Computed values

TASK on r2SCAN+rVV10 geometries run on shorted capacitor of polar (Pca21) Hf0.5Zr0.5O2 (001) on Ti-ended TiN(111) and under Nb-ended NbN(111), 8 cation planes thick, ordered alloy, rock-salt TiN and rock-salt NbN strained to fit the film, abrupt single-domain model, polarization counted from cubic fluorite, polarized away from the top interface (remark: the same calculation in HSE06 missed its lab check; an electrode reconstructed; the film became distorted at an interface) finished: electron barrier (interface that the polarization points away from) = 1.23 eV, electron barrier (interface that the polarization points toward) = 0.51 eV, hole barrier (interface that the polarization points away from) = 4.08 eV, hole barrier (interface that the polarization points toward) = 4.80 eV
r2SCAN+rVV10 run on initially bare rutile SnO2(110), after replacing 4.7 O per nm² by S, 1.29 nm² cell (remark: sensitive to the slab's thickness) finished: mean Bader charge before the modification (surface Sn bonded to 1 S of the added atoms) = 2.57 e, mean Bader charge after the modification (surface Sn bonded to 1 S of the added atoms) = 2.42 e, mean length of the intact back bonds to O before the modification (surface Sn bonded to 1 S of the added atoms) = 2.104 Å, mean length of the intact back bonds to O after the modification (surface Sn bonded to 1 S of the added atoms) = 2.092 Å
r²SCAN run on amorphous indium gallium oxide with an atomic In:Ga ratio of 1:5, O atom (bonded to 1 In and 3 Ga; 3.01 Å from the defect) at interstitial H (charge +1; as a hydroxyl; nearest metals Ga at 2.3 Å, In at 2.6 Å, Ga at 2.7 Å, In at 2.9 Å and In at 2.9 Å) (remark: such values missed their lab check; a learned potential made the glass) finished: quadrupole coupling C_Q of ¹⁷O = 2.79 MHz, field-gradient asymmetry η = 0.17
r2SCAN on r2SCAN+rVV10 geometries run on CaMgSi2O6 with an amorphous structure, reaction Si-O + NH3 → Si-NH2 + H-O of one molecule with one Si-O bond, at one 1.65 Å bond picked for a low product, with the attacked Si bonded to 4 O, and the leaving O to 1 Si and 2 Mg at angles of 113° and 125° to the bond (remark: barely checked against measurements; a learned potential made the glass; other bonds change too; probably about 0.2 eV too low, to judge by coupled cluster on molecules; the search is unsure in glasses with a metal; includes the molecule's move from another atom, where it may react more easily) finished: activation barrier (from the molecule's lowest state beside the bond) = 2.26 eV
r2SCAN ΔSCF on HSE06 geometries run on amorphous HfO2 film on amorphous SiO2, O atom (bonded to 1 H at 0.97 Å and 3 Hf at 2.21 to 2.83 Å; bonded to the added H; 1.8 Å into the amorphous HfO2 from the interface) at an O vacancy with added H (charge +3; 0.9 Å into the amorphous HfO2 from the interface) in a stack (remark: atoms' shifts narrowly missed their lab check; one small model of the interface; includes a wider rearrangement of the stack; atoms move off their sites; the passivant doesn't stay bonded at the defect) finished: core-level O 1s binding-energy shift (relative to the same atom without the defect) = 2.32 eV
r²SCAN run on amorphous indium zinc oxide with an atomic In:Zn ratio of 1:3, Zn atom (bonded to 3 O; to 4 O without the defect; 2.89 Å from the defect) at an O vacancy with one H 3.9 Å away (charge -1; as H on metal; the missing O was bonded to 1 In and 3 Zn; the metals nearest to the vacant site are Zn at 1.5 Å, Zn at 1.7 Å, Zn at 1.8 Å, Zn at 2.6 Å and Zn at 2.9 Å) (remark: not checked against measurements; a learned potential made the glass; metals trap two of the electrons, and in HSE06 such forms are almost never as stable as charge +1; without the cell's charged background, about 0.2 eV higher per unit of positive charge; with the core hole its sign may differ) finished: initial-state Zn 1s binding-energy shift (relative to its element's mean in the defect-free film) = 0.60 eV, initial-state Zn 1s binding-energy shift (relative to the same atom without the defect) = 0.35 eV
HSE06 ΔSCF on r2SCAN+rVV10 geometries run on p(2×2) asymmetric-dimer reconstruction of clean Si(100), C atom (in C8H21N2Si; bonded to 3 C and N; C-C 1.52 to 1.53 Å, C-N 1.53 Å) of reacted SiH2(NHtBu)2 (split into C8H21N2Si (on Si) and H (on Si)), coverage 0.42 per nm² (remark: its lab check passed, but had no case like this; other products may be lower) finished: core-level C 1s binding energy (from the vacuum level of the adsorbate-free surface, calibrated to one measured line) = 291.66 eV
LAK on r2SCAN geometries run on glassy Ga2O3, O vacancy holding one H (charge 0; as H on metal; the missing O was bonded to 3 Ga; nearest metals Ga at 1.9 Å, Ga at 2.1 Å, Ga at 2.1 Å, Ga at 3.1 Å and Ga at 3.6 Å) (remark: not checked against measurements; a learned potential made the glass; this form is never the stable one in HSE06) finished: standard deviation of the whole ESR pattern from In, Ga and H hyperfine splittings = 178.1 mT, standard deviation of the whole ESR pattern from In, Ga and H hyperfine splittings (without the nucleus that adds most) = 13.7 mT, participation ratio of the spin (as a share of a cell of about 180 atoms) = 0.024
HSE run on amorphous gallium zinc oxide with an atomic Ga:Zn ratio of 2:1, interstitial H (charge 0; as H on metal; nearest metals Zn at 1.7 Å, Zn at 2.8 Å, Ga at 3.2 Å, Ga at 3.3 Å and Ga at 3.4 Å) (remark: not checked against measurements; a learned potential made the glass) finished: energy relative to the mean of the two neighbouring charge states (positive if this form is never stable, counting only the hydride at -1) = 1.98 eV
GGA-PBEsol run on perovskite BaZrO3 with 1 W for Zr and 1 Ba vacancy in 8 formula units, lowest arrangement found, stress-free, space group R3m, pseudocubic axes a ≤ b ≤ c (remark: the same calculation in PBEsol on the r2SCAN+rVV10 structure missed its lab check) finished: optical permittivity along a = 5.00, optical permittivity along b = 5.00, optical permittivity along c = 5.00
PBEsol on r2SCAN+rVV10 geometries run on freestanding ZrO2 membrane with (-111) faces and 6 cation layers, derived from the monoclinic P21/c polymorph, with 2 H2O taken up on each face, doped with 1 La for Zr and 1 interstitial H per 44 Å² cell, dopants in the outermost cation layer (remark: the same calculation in r2SCAN+rVV10 missed its lab check) finished: segregation energy from the film's middle (negative if favorable) = -1.430 eV per La
rev-vdW-DF2 run on bond cleavage in CH3CH2I* to yield C2H5* and I* on Ru(0001) with an acetylacetonate adlayer of 2.5 ligands nm⁻², 1.59 nm² cell, acac: acetylacetonate (remark: this method missed its lab check on clean surfaces' barriers; the clean surface's cell may differ in width) finished: energy of the transition state less that on the clean surface, both relative to the gas = 0.12 eV